Crystal & Symmetry & Theory & Hf spin moment [μB] & Co spin moment [μB] \\
\hline
B2 CoHf & Pm$\bar{3}$m, cubic & LAK & 0.28 & 1.64 \\